Compound	Symmetry	System	Method	Result
CuAuSn	F-43m, no. 216	(110) surface, 4.3-Å-thick slab	HSEsol	work function 4.3 eV
InGa3P3As	R3m	(11-20) surface, 7.9 Å film	HISS	calculated band gap 2.1 eV
C40 tantalum disilicide	P6422, no. 181	Au-for-Ta substitution, Au doping level: 16.7%	LDA	density of states within about 0.4 eV of the Fermi level 0.305 states/eV per atom
CrMnAl	I4mm	Nb substituting for Cr, 1 in 9	PBEsol	density of states within about 0.4 eV of the Fermi level 0.641 states/eV per atom